Calculated properties

According to r2SCAN+U+rVV10, MgMn2I6 in C2/m has a hole effective mass along the b axis of 0.42 m_e and an a-axis hole effective mass of 11 m_e. According to r²SCAN, PuPm<sub>3</sub>Na<sub>4</sub>S<sub>8</sub> in No. 166 has a cell volume per atom of 24 Å³/atom. At the r²SCAN level, ZnRh<sub>2</sub>B<sub>2</sub> in No. 139 shows a modulus of elasticity in shear of 103 GPa, a modulus of elasticity in tension of 265 GPa, a ν of 0.29, a crystallographic density D<sub>x</sub> of 8.95 g/cm^3, a bulk modulus (K) of 214 GPa and a universal anisotropy factor A<sub>U</sub> of 0.21. At the r²SCAN level, Sc<sub>4</sub>AsSe<sub>3</sub> in No. 139 shows a formation energy from the elements of -1.8 eV per atom. At the r²SCAN level, Al<sub>2</sub>ZnPd<sub>4</sub>La in No. 166 shows a main component V<sub>zz</sub> of the EFG tensor at La of -12.4 ×10²¹ V/m², a (V<sub>xx</sub> − V<sub>yy</sub>)/V<sub>zz</sub> at the La site of 0.00, a magnitude of the La quadrupole coupling constant of 61.8 MHz, a highest nuclear quadrupole resonance frequency of lanthanum of 13.2 MHz, a main component V<sub>zz</sub> of the EFG tensor at Zn of 0.83 ×10²¹ V/m² and a (V<sub>xx</sub> − V<sub>yy</sub>)/V<sub>zz</sub> at the Zn site of 0.00. At the r2SCAN+rVV10 level, ordered Rb<sub>0.5</sub>K<sub>0.5</sub>Br in No. 123 shows an energy above hull (E<sub>hull</sub>) of 11 meV atom⁻¹, a cohesive energy E<sub>c</sub> of 3.15 eV per atom and a crystallographic density D<sub>x</sub> of 3.13 g/cm^3. According to r²SCAN, Cu<sub>2</sub>CaS<sub>2</sub> in No. 62 has a main component V<sub>zz</sub> of the EFG tensor at Ca of -1.80 ×10²¹ V/m², a (V<sub>xx</sub> − V<sub>yy</sub>)/V<sub>zz</sub> at the Ca site of 0.24, a magnitude of the Ca quadrupole coupling constant of 1.77 MHz and a highest nuclear quadrupole resonance frequency of calcium of 0.378 MHz. At the r²SCAN level, RhCu3Zn6 in P21/m shows a formation energy from the elements of -0.2 eV per atom. At the HSE06 level, SnScAgS<sub>4</sub> in No. 74 shows a calculated minimum direct energy gap of 0.92 eV, a calculated band gap with SOC of 0.91 eV and a calculated direct gap E<sub>g</sub>,dir with spin-orbit coupling included of 0.92 eV. At the r2SCAN+SOC level, C<sub>13</sub>H<sub>8</sub>F<sub>2</sub>O in No. 15 shows a r2SCAN-calculated gap including spin-orbit effects of 3.14 eV. At the r²SCAN level, Ni<sub>6</sub>NbTe<sub>2</sub> in No. 107 shows a real part of the dielectric constant at a wavelength of 633 nm of -0.47 and an imaginary dielectric function ε<sub>2</sub>(633 nm) of 28. At the r2SCAN+rVV10 level, TlRbTe<sub>5</sub> in No. 8 shows an avg. Bader charge (Rb) of 0.78 e, an avg. Bader charge (Tl) of 0.50 e and an avg. Bader charge (Te) of -0.26 e. According to r²SCAN, Tl2PdF4 in I4/mmm has a nearest-neighbour bond length d(Pd–F) of 2.15 angstrom and a nearest-neighbour bond length d(Tl–F) of 2.67 angstrom. At the r²SCAN level, Ga<sub>6</sub>Mn<sub>5</sub> in No. 12 shows an elastic tensor component C<sub>11</sub> of 170 GPa, an elastic tensor component C<sub>12</sub> of 45.8 GPa, an elastic tensor component C<sub>13</sub> of 32.7 GPa, an elastic tensor component C<sub>22</sub> of 153 GPa, an elastic tensor component C<sub>23</sub> of 55.4 GPa and an elastic tensor component C<sub>33</sub> of 154 GPa. According to r²SCAN, HfCe<sub>2</sub>Ca<sub>3</sub>P<sub>6</sub> in No. 12 has a mean Bader atomic volume of calcium of 13.8 Å3, a mean Bader atomic volume of cerium of 19.3 Å3, a mean Bader atomic volume of hafnium of 14.0 Å3 and a mean Bader atomic volume of phosphorus of 31.2 Å3. At the r²SCAN level, Mg2WIr5B2 in P4/mbm shows a Fermi-level density of states of 0.18 per eV per atom. At the r²SCAN level, Al<sub>7</sub>Ga<sub>2</sub>Y<sub>3</sub> in No. 65 shows a cell volume per atom of 20 Å³/atom. According to r²SCAN, AuPdHf in No. 107 has a λ at the reflectance dip of 690 nm and a reflectance R(λ<sub>dip</sub>) of 32 %. According to r2SCAN+U, GaNiCsF<sub>6</sub> in No. 74 has an energy above hull (E<sub>hull</sub>) of 0.0 meV atom⁻¹ and a crystallographic density D<sub>x</sub> of 4.61 g/cm^3. At the HSE06 level, NaIn(SeO4)2 in C2/m shows a calculated minimum direct energy gap of 4.63 eV and a calculated band gap with SOC of 4.50 eV. At the r2SCAN+rVV10 shifted to the HSE06 gap level, K<sub>2</sub>Zr(C<sub>2</sub>O<sub>4</sub>)<sub>3</sub>·2H<sub>2</sub>O in No. 15 shows a direct absorption onset at α = 1 μm⁻¹ of 4.58 eV, a calculated absorption onset energy minus bandgap of 0.15 eV, a direct absorption onset at α = 10 μm⁻¹ of 6.20 eV, a 589 nm absorption coefficient due to k-conserving transitions of 0.00 per μm and an ideal solar cell efficiency for a 0.5 μm thick absorber with direct absorption only of 0.0 %. At the r²SCAN level, ZrMnMgS<sub>4</sub> in No. 74 shows a Pugh's ductility index (B/G) of 2.89, a compressional wave velocity of 5.58 km s⁻¹, a v<sub>t</sub> of 2.72 km s⁻¹, an average sound velocity of 3.05 km s⁻¹, a θ<sub>Debye</sub> of 326 K and a minimum lattice thermal conductivity κ<sub>min</sub> of 0.79 W/mK. At the r2SCAN+rVV10 level, BiSrRaAt in No. 160 shows a nearest-neighbour bond length d(Sr–Bi) of 3.34 angstrom, a nearest-neighbour bond length d(Ra–Bi) of 3.53 angstrom and a nearest-neighbour bond length d(Sr–At) of 3.69 angstrom. According to r²SCAN, WIr2Al8 in Immm has an elastic tensor component C<sub>44</sub> of 128 GPa, an elastic tensor component C<sub>55</sub> of 119 GPa and an elastic tensor component C<sub>66</sub> of 89.1 GPa.